Simulation summary

With r2SCAN, we obtain for Si3P2 (space group C2/m) a volumetric mass density of 2.13 g cm⁻³ and an E_coh per atom of 4.27 eV per atom.
With r2SCAN, we obtain for LaScO3 (space group Imma) a net magnetic moment μ of 0.00 μB/atom.
Calculations on CaMoB4 (space group P6/mmm, hexagonal) with PBEsol yield an enthalpy of formation of -0.41 eV per atom.
Calculations on LiMgGa (space group P6_3/mmc, hexagonal) with r2SCAN yield a net magnetic moment μ of 0.00 μB/atom.